{"formula": "amorphous SiO2 with 4.1 OH/nm²", "case": "band of the antisymmetric N-C stretch of CH3 bonded to N (mixed with the rock of CH3 bonded to N; one mode per cell) at the reacting site before the step O-H* + (O)2Hf(C5H5)(NMe2)* → (O)3Hf(C5H5)* + HNMe2 (earlier: HfCp(NMe2)3 binds at O-H and loses NMe2 as HNMe2, then the grafted group loses NMe2 as HNMe2 to another O-H), 1.5 nm² cell", "xc": "rev-vdW-DF2", "remark": "such values missed their lab check in r2SCAN+rVV10; one small patch, and a learned potential made the glass", "band position (harmonic approximation) [1/cm]": 1131}